Calculated properties

Compound	Symmetry	Theory	Result
Ca1 Mg1 N4 Zr2	P2/m, No. 10	DFT-r2SCAN	ε<sub>inf</sub> 8.13; frequency of the lowest Γ-point optical mode 113 1/cm; highest Γ-point phonon frequency including LO–TO splitting 664 1/cm; lowest polar phonon frequency 113 1/cm; birefringence Δn at zero frequency 3.99
Al1 Ga1 O8 V2	Cm, No. 8	DFT-PBE	ε<sub>inf</sub> 5.20; frequency of the lowest Γ-point optical mode 116 1/cm; highest Γ-point phonon frequency including LO–TO splitting 1030 1/cm; birefringence Δn at zero frequency 3.64; lowest polar phonon frequency 116 1/cm
chalcopyrite CuAlTe<sub>2</sub>	-	DFT-r2SCAN	ε<sub>inf</sub> 8.59
Cl6 Cu3 Ho1	P31m, No. 157	DFT-r2SCAN	ε<sub>inf</sub> 3.46; frequency of the lowest Γ-point optical mode 37 1/cm; highest Γ-point phonon frequency including LO–TO splitting 317 1/cm; average frequency of the IR-active modes 61 1/cm
scheelite-type CaMoO<sub>4</sub>	-	DFT-r2SCAN	ε<sub>inf</sub> 3.75; lowest optic-mode frequency ω<sub>opt</sub>,min 113 1/cm; highest Γ-point phonon frequency including LO–TO splitting 916 1/cm; width of the range with a negative dielectric constant within the 770–1250 cm⁻¹ window 102 1/cm
Mg1 S3	Fdd2, No. 43	DFT-r2SCAN	ε<sub>inf</sub> 5.97; frequency of the lowest Γ-point optical mode 58 1/cm; highest Γ-point phonon frequency including LO–TO splitting 456 1/cm
N2 Sr1 Ti1	P4/nmm, No. 129	DFT-r2SCAN	ε<sub>inf</sub> 7.24; frequency of the lowest Γ-point optical mode 113 1/cm; highest Γ-point phonon frequency including LO–TO splitting 848 1/cm; average frequency of the IR-active modes 190 1/cm
K1 N1 O3	R3m, No. 160	DFT-r2SCAN	ε<sub>inf</sub> 2.17; frequency of the lowest Γ-point optical mode 122 1/cm; highest Γ-point phonon frequency including LO–TO splitting 1465 1/cm
C1 N1 S2 Sc1	Pmmn, No. 59	DFT-r2SCAN	ε<sub>inf</sub> 4.38
Cd2V2O7	C2/m	DFT-r2SCAN	ε<sub>inf</sub> 4.27; frequency of the lowest Γ-point optical mode 83 1/cm; highest Γ-point phonon frequency including LO–TO splitting 996 1/cm
Br1 Cl3 Pb1	P2<sub>1</sub>/m, No. 11	DFT-r2SCAN	ε<sub>inf</sub> 4.61
F6 Ra2 Sr1	P-3m1, No. 164	DFT-HSE06	ε<sub>inf</sub> 2.20; lowest optic-mode frequency ω<sub>opt</sub>,min 46 1/cm; maximum vibrational wavenumber 355 1/cm
Ge1 Pd1 S3	C2/m, No. 12	DFT-r2SCAN	ε<sub>inf</sub> 7.17
In1 O4 V1	I4<sub>1</sub>/a, No. 88	DFT-r2SCAN	ε<sub>inf</sub> 5.32; frequency of the lowest Γ-point optical mode 131 1/cm; highest Γ-point phonon frequency including LO–TO splitting 894 1/cm; average frequency of the IR-active modes 186 1/cm
O4 Rb1 Tl1 W1	C2/m, No. 12	DFT-r2SCAN	ε<sub>inf</sub> 3.15; frequency of the lowest Γ-point optical mode 25 1/cm; highest Γ-point phonon frequency including LO–TO splitting 937 1/cm
Br3 Ge1 Rb1	R3c, No. 161	DFT-r2SCAN	ε<sub>inf</sub> 5.07
Au3 N1	Pm-3m, No. 221	DFT-r2SCAN	ε<sub>inf</sub> 10.45; frequency of the lowest Γ-point optical mode 8 1/cm; highest Γ-point phonon frequency including LO–TO splitting 470 1/cm
BaSn(BO3)2	R-3	DFT-r2SCAN	ε<sub>inf</sub> 3.05
Ba2 O7 Ta2	Cmcm, No. 63	DFT-r2SCAN	ε<sub>inf</sub> 4.35
C1 Li1 N1 O1	R3m, No. 160	DFT-r2SCAN	ε<sub>inf</sub> 2.45; frequency of the lowest Γ-point optical mode 84 1/cm; highest Γ-point phonon frequency including LO–TO splitting 2368 1/cm
Cs2 F5 Lu1	I-4m2, No. 119	DFT-r2SCAN	ε<sub>inf</sub> 2.12; frequency of the lowest Γ-point optical mode 35 1/cm; highest Γ-point phonon frequency including LO–TO splitting 493 1/cm
B1 Bi1 F6	P1, No. 1	DFT-r2SCAN	ε<sub>inf</sub> 2.56
Ca2 O6 Pd1 Ti1	P2<sub>1</sub>/c, No. 14	DFT-r2SCAN	ε<sub>inf</sub> 8.79; frequency of the lowest Γ-point optical mode 42 1/cm; highest Γ-point phonon frequency including LO–TO splitting 777 1/cm; average frequency of the IR-active modes 45 1/cm
F6 Na2 Pt1	P321, No. 150	DFT-r2SCAN	ε<sub>inf</sub> 2.16; frequency of the lowest Γ-point optical mode 37 1/cm; highest Γ-point phonon frequency including LO–TO splitting 618 1/cm
F4 Mg1 Na2	Pbam, No. 55	DFT-r2SCAN	ε<sub>inf</sub> 1.85; frequency of the lowest Γ-point optical mode 97 1/cm; highest Γ-point phonon frequency including LO–TO splitting 577 1/cm; summed width of the hyperbolic frequency windows 319 1/cm; lowest polar phonon frequency 97 1/cm
NaTmTi2O6	Pmn21	DFT-r2SCAN	ε<sub>inf</sub> 5.52
Cs1 O6 Te1 V1	Ima2, No. 46	DFT-HSE06	ε<sub>inf</sub> 4.06; frequency of the lowest Γ-point optical mode 52 1/cm; highest Γ-point phonon frequency including LO–TO splitting 1062 1/cm; largest principal value of Z*(V) 7.55 e; largest principal refractive index 2.07